First-principles data

According to HISS, interstitial O near the GeO2/Ge(001) interface (1.2 Å from interface 1 into the Ge, q = 0: bonded to 2 Ge, q = -2: bonded to 2 Ge) (remark: one site in one model; one charge is only metastable; the defect moves or rebonds away from this site; not converged with the cell's size; the same calculation in HSE06 missed its lab check) has a transition level above valence band of Ge (0/-2) of 1.21 eV.